First-principles data

Q: What does PET-OMat-S (machine-learned potential) give for a trigonal In2AlSb3(11-20) slab (P3m1, no. 156) (6.8 Å film)?
A: The surface energy σ is 0.4 J/m².

Q: What does r2SCAN give for rhombohedral Na2MnTa3O8 (R3m, no. 160)?
A: The maximum atom-resolved spin moment is 4.302 μB.

Q: What does PBEsol give for orthorhombic SrCaH4 (Pmc21, no. 26)?
A: The lattice parameter a is 3.676 Å, the cell length b is 6.946 Å, the lattice constant c is 6.023 Å, the crystal density is 2.845 g/cm3, the average nearest-neighbor distance is 2.333 Å and the separation of the closest pair of atoms is 2.227 Å.

Q: What does PBEsol give for the (001) surface of ZrNb (P21/m) (22.6 Å film)?
A: The electron work function is 3.4 eV.

Task: estimate the PBEsol result for a monoclinic WTiO4(001) slab (P21/c, no. 14) (4.9 Å film).
Answer: surface energy σ 1.0 J/m²

Q: What does r2SCAN give for monoclinic AlGaPSb (Pm, no. 6)?
A: The polycrystalline shear modulus in the Voigt-Reuss-Hill approximation is 39.17 GPa, the Hill Young's modulus EH is 98.23 GPa, the Poisson's ratio (Hill) is 0.254, the Vickers hardness predicted by an empirical model is 5.915 GPa, the polycrystalline P-wave velocity is 5.310 km/s and the vt (polycrystal) is 3.050 km/s.

Task: estimate the PBEsol result for a cubic CuGaAl(110) slab (F-43m, no. 216) (6.1 Å film).
Answer: average nearest-neighbor distance 2.488 Å, height difference between the highest and lowest nuclei in the film 4.152 Å and separation of the closest pair of atoms 2.478 Å

Task: estimate the PBEsol result for a monoclinic Ti4CN3(010) slab (C2/m, no. 12) (7.5 Å film) (remark: doubtful).
Answer: electronic density of states near the Fermi level (within about 0.2 eV) 0.390 states/eV per atom